Q: What does PBE give for As₄LaSr₂Ta (space group C2/m, monoclinic)?
A: The min. Sr–1NN distance is 3.097 Å and the largest Sr–ligand distance in the first coordination shell is 3.236 Å.

Q: What does PBEsol give for BaSrTi2O6 (space group P4mm) (+3% biaxial strain in the (001) plane) (remark: doubtful)?
A: The min. Sr–1NN distance is 2.740 Å.

Task: estimate the PBE result for Sr2InTaO6 (space group C2/m).
Answer: min. Sr–1NN distance 2.516 Å and largest Sr–ligand distance in the first coordination shell 2.639 Å

Task: estimate the PBE result for CdFe₂O₆Sr₃ (space group C2/m, monoclinic).
Answer: min. Sr–1NN distance 2.656 Å and largest Sr–ligand distance in the first coordination shell 2.736 Å

Task: estimate the PBEsol result for SrTiO3 (space group P4mm) (at 10 GPa) (remark: doubtful).
Answer: min. Sr–1NN distance 2.710 Å

Task: estimate the PBEsol result for BaSrP4O12 (space group P2/m).
Answer: min. Sr–1NN distance 2.538 Å and largest Sr–ligand distance in the first coordination shell 2.556 Å